Calculated properties

PET-MAD-S 1.6+D3(BJ) (machine-learned potential) run on sodium palladium iodide Na₂PdI₆ (space group No. 148) finished: energy of formation = -0.97 eV per atom
HSE06 run on Pd₃Tl₂SeS (space group No. 160) finished: energy of formation = -0.47 eV per atom